Calculated properties

OH-terminated α-cristobalite SiO2(101) (single silanols, 4.9 OH/nm²), reaction Ru(tmm)(CO)3 → Ru(tmm)(CO)2* + CO (Ru(tmm)(CO)3 = tricarbonyl(trimethylenemethane)ruthenium), 1.63 nm² cell, gas at 10 Pa
functional: transition-state theory on ωB97M-V//r²SCAN+rVV10
remark: r2SCAN+rVV10 missed its lab check on sticking probabilities; a lower path may exist
log10 of the net rate per site in s⁻¹ at 150 °C, for this reaction in the absence of competing ones: -12.9
log10 of the net rate per site in s⁻¹ at 250 °C, for this reaction in the absence of competing ones: -10.4
log10 of the net rate per site in s⁻¹ at 350 °C, for this reaction in the absence of competing ones: -8.7
log10 of the net rate per site in s⁻¹ at 450 °C, for this reaction in the absence of competing ones: -7.5

bare Cu(111), HfCl4 adsorbed on a full inhibitor layer of butyltrihydroxysilane (bound by Si(nBu)(OH)3 → SiC4H11O3* + ½ H2; 5.4 per nm²), 1.48 nm² cell, gas at 10 Pa
functional: transition-state theory on rev-vdW-DF2//r²SCAN+rVV10
remark: not checked against measurements; the reference layer relaxed to a lower form; with estimated vibrations
log₁₀ of the equilibrium fractional surface coverage of the undissociated molecule at 250 °C, reactions excluded: -11.3

bare TiC(100), tetrakis(dimethylamido)hafnium adsorbed on a full inhibitor layer of butanethiol (bound by BuSH → C4H9S* + H*; 2.5 per nm²), less one molecule per cell,, 1.21 nm² cell, gas at 10 Pa
functional: transition-state theory on rev-vdW-DF2//r²SCAN+rVV10
remark: not checked against measurements; crowded by its periodic images; with estimated vibrations
log₁₀ of the equilibrium fractional surface coverage of the undissociated molecule at 250 °C, reactions excluded: -1.6

amorphous Si3N4 with 4.3 NH2 and 4.3 NH per 100 Å² of surface, reaction N-H* + Ru(EtCp)2 → N-Ru(EtCp)* + EtCpH (Ru(EtCp)2 = bis(ethylcyclopentadienyl)ruthenium) at a full inhibitor layer of 1,2-ethanedithiol (bound by ethanedithiol + NH2* → C2H5S2* + NH3; 3.4 per nm²), 1.16 nm² cell, gas at 10 Pa
functional: transition-state theory on rev-vdW-DF2//r²SCAN+rVV10
remark: not checked against measurements; an unconfirmed saddle; crowded by its periodic images; its edge-sharing tetrahedra may be unusually reactive; one patch of a glass that a learned potential made; the reference layer relaxed to a lower form; the separated products may be too high; the slab has a lower form; with estimated vibrations
log10 of the net rate per site in s⁻¹ at 150 °C, for this reaction in the absence of competing ones: -32.1
log10 of the net rate per site in s⁻¹ at 250 °C, for this reaction in the absence of competing ones: -26.3
log10 of the net rate per site in s⁻¹ at 350 °C, for this reaction in the absence of competing ones: -22.3

wz-CoO(0001) with 5.7 bridging OH nm⁻², as a model of the native oxide on cobalt, bis(ethylbenzene)molybdenum adsorbed, 1.40 nm² cell
functional: r²SCAN+rVV10
d_min(Mo_molecule–H_surface): 2.87 Å
Bader charge of the adsorbate: 0.03 e

amorphous MoO3 with 4.1 OH per nm² (a model of molybdenum's native oxide), reaction O-H* + Mo(MeCp)(CO)2(NO) → O-Mo(CO)2(NO)* + MeCpH (Mo(MeCp)(CO)2(NO) = dicarbonyl(methylcyclopentadienyl)(nitrosyl)molybdenum), 1.46 nm² cell
functional: HSE06-D3(BJ)//r²SCAN+rVV10
remark: r2SCAN+rVV10 missed its lab check on barriers; a higher saddle may lie on the way; a lower path may exist; a spin crossing wasn't calculated; one patch of a glass that a learned potential made
surface reaction barrier starting from the adsorbed state: 1.17 eV
apparent barrier (transition state vs. separated reactants): 0.11 eV

OH-terminated amorphous HfO2 (6.7 OH nm⁻²), reaction O-H* + InMe3 → O-InMe2* + CH4 (InMe3 = trimethylindium) at a full inhibitor layer of aniline (bound by aniline + OH* → C6H6N* + H2O; 4.2 per nm²), 1.19 nm² cell, gas at 10 Pa
functional: transition-state theory on ωB97M-V//r²SCAN+rVV10
remark: not checked against measurements; one patch of a glass that a learned potential made; with estimated vibrations
log10 of the net rate per site in s⁻¹ at 150 °C, for this reaction in the absence of competing ones: -12.9
log10 of the net rate per site in s⁻¹ at 250 °C, for this reaction in the absence of competing ones: -11.0
log10 of the net rate per site in s⁻¹ at 350 °C, for this reaction in the absence of competing ones: -9.7

2×1-reconstructed Si(100) with both atoms of each dimer terminated by one H apiece, reaction C4H10O3P* + H2 → BuPO3H2 + H* at a full inhibitor layer of butylphosphonic acid (bound by BuPO3H2 + H* → PC4H10O3* + H2; 5.1 per nm²), 1.18 nm² cell
functional: HSE06-D3(BJ)//r²SCAN+rVV10
remark: r2SCAN+rVV10 missed its lab check on layers' densities and losses
reaction energy from the separated reactants to the separated products: 1.61 eV

Si0.5Ge0.5(100) whose mixed Si-Ge dimers bear OH on Si and H on Ge, on alternating sides of the row, reaction Ge-H* + RuO4 → Ge-(RuO4·H)*, 1.22 nm² cell, gas at 10 Pa
functional: transition-state theory on r²SCAN+rVV10
remark: this method missed its lab check on sticking probabilities; a lower, reacted state exists; an electron probably moves on adsorption; its electronic state is in doubt; one random arrangement of the alloy
Arrhenius activation energy for reaction from the adsorbed state (250 °C): 0.14 eV
log10 of the pre-exponential factor for the reaction from the adsorbed state in s⁻¹ at 250 °C: 12.0
decadic logarithm of the rate coefficient in s⁻¹ for reaction out of the adsorbed state at 250 °C: 10.7

TiN(111), with a full layer of O in the places of the next N, and H on one O in three, carrying the product of O-H* + MoCp2H2 → O-MoH(C5H5)2* + H2, reaction MoH(C5H5)2* + H2 → MoH2(C5H5)* + CpH, 0.93 nm² cell, gas at 10 Pa
functional: transition-state theory on optB88-vdW//r²SCAN+rVV10
remark: not checked against measurements; from a constrained structure, not a true saddle; the precursor's own reaction is doubtful; the reference surface relaxed to a lower form; with estimated vibrations
log10 of the net rate per site in s⁻¹ at 150 °C, for this reaction in the absence of competing ones: -12.0
log10 of the net rate per site in s⁻¹ at 250 °C, for this reaction in the absence of competing ones: -9.2
log10 of the net rate per site in s⁻¹ at 350 °C, for this reaction in the absence of competing ones: -7.2
log10 of the net rate per site in s⁻¹ at 450 °C, for this reaction in the absence of competing ones: -5.8

OH-terminated amorphous Al2O3 (7.2 OH nm⁻²), bis(acetylacetonato)dioxomolybdenum adsorbed on a full inhibitor layer of bis(dimethylamino)dimethylsilane (bound by SiMe2(NMe2)2 + H* → SiC4H12N* + C2H7N; 1.8 per nm²), 1.11 nm² cell
functional: r²SCAN+rVV10
remark: not checked against measurements; crowded by its periodic images; one patch of a glass that a learned potential made; the slab has a lower form
non-dissociative adsorption energy (negative if bound): -0.78 eV

OH-terminated amorphous TiO2 (4.1 OH nm⁻²), reaction O-H* + Mo(C6H6)2 → O-Mo(C6H6)(C6H6·H)*, 1.46 nm² cell
functional: r²SCAN+rVV10
remark: one patch of a glass that a learned potential made
bond distance of the new H-C bond in the final state: 1.09 Å
bond distance of the new Mo-O bond in the final state: 2.09 Å

bare NiSi(010) slab cut from the Pnma cell with b as its shortest edge, reaction Mo(CO)6 → Mo(CO)5* + CO*, 1.13 nm² cell
functional: r²SCAN+rVV10
remark: the slab has a lower form
Mo–C separation at the saddle point for the bond that breaks: 2.10 Å
lower bound for the imaginary normal-mode frequency of the first-order saddle point: 50 cm^-1

bare ruthenium(0001), bis(ethylcyclopentadienyl)ruthenium adsorbed on a full inhibitor layer of 1-hexene (bound by BuCHCH2 → C6H11* + ½ H2; 4.4 per nm²), 1.57 nm² cell
functional: rev-vdW-DF2//r²SCAN+rVV10
remark: not checked against measurements
non-dissociative adsorption energy (negative if bound): -0.70 eV

bare tungsten(110), reaction HfCpCl3 → C5H4Cl3Hf* + H* (by C-H scission; HfCpCl3 = trichloro(cyclopentadienyl)hafnium) at a full inhibitor layer of aniline (bound by aniline → C6H6N* + ½ H2; 2.7 per nm²), 1.48 nm² cell
functional: r²SCAN+rVV10
Bader charge on the reacting C atom in the transition state: -0.33 e
Bader charge on the reacting H atom in the transition state: -0.19 e

OH-terminated amorphous InGaZnO4 (6.9 OH nm⁻²), reaction O-H* + Hf(MeCp)2Me(OMe) → O-Hf(MeCp)2Me* + MeOH (Hf(MeCp)2Me(OMe) = methoxo(methyl)bis(methylcyclopentadienyl)hafnium), 1.16 nm² cell
functional: rev-vdW-DF2//r²SCAN+rVV10
remark: not checked against measurements; one patch of a glass that a learned potential made; the slab has a lower form
reaction energy to the adsorbed products, relative to the separated reactants: -1.55 eV
reaction energy from the separated reactants to the separated products: -0.64 eV
gaseous product desorption energy: 0.92 eV